Simulation summary

Calculations on RbNaTlGaF6 in F-43m with DFT (r2SCAN) yield a high-frequency dielectric constant of 2.49, a lowest zone-center optical phonon frequency of 60 1/cm and a highest phonon frequency at Γ with the non-analytical term correction of 527 1/cm.